DFT results

[r2SCAN on r2SCAN+rVV10 geometries] hydroxylated monoclinic HfO2(-111) surface (2.3 terminal OH/nm², 2.3 bridging OH/nm²), surface Hf atom (bonded to 6 O, and to N of the adsorbate; 1.5 Å below the adsorbate-free surface's top heavy atom) beside the adsorbed product of the step O-H* + O-Hf(NMe2)3* → (O)2Hf(NMe2)2* + HNMe2 (earlier: Hf(NMe2)4 binds at O-H and loses NMe2 as HNMe2), coverage 0.76 per nm² (remark: the product may have lower forms): Bader effective charge of hafnium in the ground state = 2.63 e, Bader atomic charge q(Hf) in the core-hole final state, hole charge counted = 2.75 e